| Crystal | Method | Remark | std. dev. over samples of the long-range hopping barrier from the deepest site, charge +1 [eV] |
|---|---|---|---|
| H interstitial in 1:3:2 (In:Ga:Zn) amorphous In-Ga-Zn oxide | HSE06 | a learned potential made the glass; the activation energy is too high, to judge by measurements | 0.14 |